Formula & Symmetry & Method & Result \\
\hline
GdB4 & P4/mbm & r2SCAN meta-GGA & Gd 5d PDOS at E_F (states/eV/Gd atom) 0.21; Gd 4f PDOS at E_F (states/eV/Gd atom) 0.033; B 2p PDOS at E_F (states/eV/B atom) 0.056 \\
Ba2MgNbO6 & Fm-3m & r2SCAN meta-GGA & highest O NQR frequency 0.382 MHz \\
Na6Po2O & P-3m1 & r2SCAN shifted to the HSE06 gap + spin-orbit coupling & n(E ⊥ c) at 589 nm 2.51; real part of the refractive index for E ∥ c at 589 nm 2.58 \\
Na2MnO2 & C2/c & r2SCAN+U & elastic stiffness C44 30.6 GPa; elastic stiffness C55 24.9 GPa; elastic stiffness C66 44.1 GPa; elastic stiffness C15 4.7 GPa; elastic stiffness C25 -2.7 GPa; elastic stiffness C35 7.5 GPa \\
Sc8C3O & R-3m & r2SCAN meta-GGA & average net Bader charge per Sc atom 1.39 e; average net Bader charge per C atom -2.37 e; average net Bader charge per O atom -1.56 e \\
MnIn2TiO6 & R3 & r2SCAN+U & incompressibility 167 GPa \\
KSr2YBr8 & P2/m & r2SCAN+rVV10 & zz component of the K electric-field-gradient tensor in its principal axis system 1.38 ×10²¹ V/m²; asymmetry parameter of the electric field gradient at K 0.99; absolute value of the nuclear quadrupole coupling constant of potassium 2.02 MHz; highest K NQR frequency 1.16 MHz; zz component of the Sr electric-field-gradient tensor in its principal axis system -1.97 ×10²¹ V/m²; asymmetry parameter of the electric field gradient at Sr 0.84 \\
Tl2UCl6 & C2/m & r2SCAN+U & size of the spin moment per uranium atom with spin-orbit interaction included 1.76 Bohr magnetons; net spin magnetic moment including spin–orbit interaction 1.90 μB per formula unit \\
LiPaBr4 & C2/m & HSE06 hybrid DFT & calculated band gap 0.91 eV \\
Mg2Pd3In5 & Cmc21 & r2SCAN meta-GGA & D(E_F) 0.36 per eV per atom \\
Hf5CoSn3 & P63/mcm & r2SCAN meta-GGA & average net Bader charge per Hf atom 1.18 e; average net Bader charge per Co atom -1.47 e; average net Bader charge per Sn atom -1.48 e \\
CrFe2Co & P4/mmm & r2SCAN meta-GGA & μ_0M_s 0.70 T; spin polarization at the Fermi level -89 % \\